CH adsorbed on Ru(0001) with an O precoverage of 3.9 nm⁻², lateral cell area: 1.02 nm² by rev-vdW-DF2 (remark: this method missed its lab check on clean surfaces) → formation energy (against CH4(g) and H2(g)) 0.92 eV, change in adsorption energy from the clean surface (positive if weaker) 0.49 eV
Mo(cyclo[CCHCHCHCH]) adsorbed on Si-terminated Mo3Si(110) by rev-vdW-DF2 (remark: this method missed its lab check) → formation energy (against Mo(s), CH4(g) and H2(g)) 4.87 eV
Ni(CH3C(O)CC(CH3)O)(acac) adsorbed on Al/Ni-terminated NiAl(110), acac: acetylacetonate by r2SCAN+rVV10//rev-vdW-DF2 (remark: the same calculation in rev-vdW-DF2 missed its lab check) → formation energy (against Ni(s), CH4(g), H2O(g) and H2(g)) 10.00 eV
interstitial F in a non-crystalline In-Ga-Zn mixed oxide (In:Ga:Zn = 1:3:6 by moles of metal), at a site where it rests at charge -1 as a fluoride ion, with F bonded to Zn at 2.06 Å, Ga at 2.17 Å, Zn at 2.19 Å, Zn at 2.37 Å, Fermi level at the conduction band minimum, against ½F2 by r2SCAN (remark: a learned potential made the glass; not checked against measurements; one site in one model) → formation energy (charge -1) -3.02 eV
atomic N adsorbed on Mo(110) by rev-vdW-DF2 (remark: this method missed its lab check) → formation energy (against NH3(g) and H2(g)) -0.95 eV
SiH3 adsorbed on Si-terminated CoSi2(111) precovered with 1.8 PF3 per nm², 1.12 nm² cell by RPBE//rev-vdW-DF2 (remark: the same calculation in rev-vdW-DF2 missed its lab check on clean surfaces) → formation energy (against SiH4(g) and H2(g)) -0.38 eV, change in adsorption energy from the clean surface (positive if weaker) 0.08 eV
O-vacancy defect near the Al$_2$O$_3$–In$_{0.5}$Ga$_{0.5}$As(001) (cation-terminated) interface, 0.8 Å into the amorphous Al2O3 from interface 2, the lower cation-terminated (001) face of In0.5Ga0.5As against Al2O3, at a site bonded to 1 Al + 1 Ga + 1 In, Fermi level at the VBM of In0.5Ga0.5As, against O2 molecules by r2SCAN (remark: one site in one model; includes a wider rearrangement of the stack; a lower structure may be missing; not checked against measurements) → formation energy (charge +2) 4.88 eV
substitutional F at the O site in low-density amorphous InGaZnO$_4$ (ρ = 5.24 g/cm³), host O site (original neighbors: Ga 1.82 Å, Zn 1.90 Å, In 2.11 Å), Fermi level: CBM, references: 1/2 F$_2$, 1/2 O$_2$ by HISS (remark: a learned potential made the glass; not checked against measurements; one site in one model) → formation energy (charge +1) -0.16 eV, formation energy (charge -1) -0.08 eV
one added water molecule (whole or as two hydroxyls) in amorphous In-Zn oxide (In:Zn = 1:5), mean over sites beside voids, Fermi level at the conduction band minimum, against water vapour by HSE06 (relaxed in HSE06) (remark: a learned potential made the glass; not checked against measurements, and a related check on crystals missed; without dispersion) → formation energy (charge 0, as two hydroxyls) -0.97 eV, formation energy (charge 0, as a whole molecule) -0.03 eV
W(CH$_3$)$_2$(CH) adsorbate on W(110) by RPBE//rev-vdW-DF2 (remark: the same calculation in rev-vdW-DF2 missed its lab check) → formation energy (against W(s), CH4(g) and H2(g)) 2.26 eV
Al(Me-amd)I adsorbed on Al/Ir-terminated IrAl(110), Me-amd: N,N'-dimethylacetamidinate by r2SCAN+rVV10//rev-vdW-DF2 (remark: the same calculation in rev-vdW-DF2 missed its lab check; some starts fell apart, so it may be short-lived) → formation energy (against Al(s), CH4(g), NH3(g), HI(g) and H2(g)) -0.02 eV
N on O's site in amorphous Ga-Zn oxide (Ga:Zn = 1:2), at an O site originally bonded to Zn at 1.95 Å, Zn at 1.97 Å, Zn at 2.00 Å, Zn at 2.02 Å, Fermi level at the conduction band minimum, against ½N2 and ½O2 by DD-PBE0 (remark: a learned potential made the glass; not checked against measurements, and a related check on crystals missed; one site in one model) → formation energy (charge +1) 6.30 eV, formation energy (charge -1) 3.29 eV
H adatom on the Ir(111) surface with an initial CH$_2$CHCH$_2$ areal density of 1.9 nm⁻², lateral cell area: 1.03 nm² by r2SCAN+rVV10//rev-vdW-DF2 (remark: the same calculation in rev-vdW-DF2 missed its lab check on clean surfaces) → formation energy (against H2(g)) -0.55 eV, change in adsorption energy from the clean surface (positive if weaker) 0.07 eV
Ti(CH3)CpCl2 adsorbed on Al-terminated Al3Ti(110) by rev-vdW-DF2 (remark: this method missed its lab check) → formation energy (against Ti(s), CH4(g), HCl(g) and H2(g)) 1.94 eV
Ti(HN(CH3)2)Cp(NH) adsorbed on N/Ti-terminated TiN(100) by rev-vdW-DF2 (remark: this method missed its lab check) → formation energy (against Ti(s), CH4(g), NH3(g) and H2(g)) 4.56 eV
substitutional F at the O site in a-InGaZnO with In:Ga:Zn = 1:1:4, original O coordination: 1 Ga at 1.84 Å, 2 Zn at 1.99 and 2.25 Å, 1 In at 2.18 Å, electron chemical potential at the CBM, referred to half a molecule each of F$_2$ and O$_2$ by HISS (remark: a learned potential made the glass; not checked against measurements; one site in one model) → formation energy (charge +1) -0.19 eV
(N$_2$)_i in amorphous In–Ga–Zn–O (In:Ga:Zn = 1:3:2), void-adjacent site where it sits as molecular N$_2$ in charge state 0, neither N bonded to a metal, E$_F$ at the CBM, relative to N$_2$ gas by r2SCAN (remark: a learned potential made the glass; not checked against measurements; without dispersion; one site in one model) → formation energy (charge 0) 0.87 eV
CH2CN adsorbed on Ni-terminated δ-Ni2Si(100) (axes b < a < c) by optB88-vdW//rev-vdW-DF2 (remark: the same calculation in rev-vdW-DF2 missed its lab check) → formation energy (against CH4(g), NH3(g) and H2(g)) 2.49 eV
CH3CH2C adsorbed on N-terminated ε-TaN(10-11) by r2SCAN+rVV10//rev-vdW-DF2 (remark: the same calculation in rev-vdW-DF2 missed its lab check) → formation energy (against CH4(g) and H2(g)) 1.44 eV
adsorbed Sc(C$_2$H$_5$)Br$_2$ on Al/Sc-terminated Al$_3$Sc(111) by r2SCAN+rVV10//rev-vdW-DF2 (remark: the same calculation in rev-vdW-DF2 missed its lab check) → formation energy (against Sc(s), HBr(g), CH4(g) and H2(g)) -4.45 eV
adsorbed CH$_3$CH$_2$CH$_2$C on Al/Rh-terminated RhAl(110) by rev-vdW-DF2 (remark: this method missed its lab check) → formation energy (against CH4(g) and H2(g)) 3.30 eV
CH$_3$CCH$_2$ adsorbed on tetragonal MoSi$_2$(110) with mixed Mo/Si termination by RPBE//rev-vdW-DF2 (remark: the same calculation in rev-vdW-DF2 missed its lab check) → formation energy (against CH4(g) and H2(g)) 3.30 eV
single vacancy at the (331) surface of face-centered cubic rhodium, larger periodic cell containing 180 sites, ideal bulk-truncated surface by PBEsol (remark: not checked against measurements) → formation energy (against the bulk) 0.61 eV
Cl_i defect in amorphous Ga-Zn oxide, cation ratio Ga:Zn = 5:1, site with chloride when q = -1, Cl–Ga and Cl–Zn bond lengths 2.42 and 2.52 Å respectively, n-type limit with E$_F$ at the CBM, vs. 1/2 Cl$_2$ by HSE06 (remark: a learned potential made the glass; not checked against measurements; one site in one model) → formation energy (charge -1) -0.89 eV